## amorphous InGaZnO4, In atom (bonded to 6 O at 2.12 to 2.26 Å), defect-free, quenched sample 3
r2SCAN with semicore states results
remark: such values missed their lab check, which had only other elements; a learned potential made the glass
quadrupole coupling C_Q of ¹¹⁵In: -221 MHz